Computed values

* the reaction CH2NH* → CH2* + NH* on Ru(10-11): rev-vdW-DF2 C-N bond length in the transition state (breaking bond) 1.96 Å, imaginary frequency of the transition state (magnitude, rigid slab) 536 cm⁻¹, total net Bader charge of the adsorbed species in the TS geometry -0.69 e, zero-point energy contribution to the forward activation barrier -0.06 eV
* splitting of CH₃NH₂* into CH₃* + NH₂* on the mixed nickel/silicon-terminated NiSi(111) surface: rev-vdW-DF2 C-N bond length in the transition state (breaking bond) 2.56 Å, imaginary frequency of the transition state (magnitude, rigid slab) 197 cm⁻¹, total net Bader charge of the adsorbed species in the TS geometry -0.59 e, zero-point energy contribution to the forward activation barrier -0.25 eV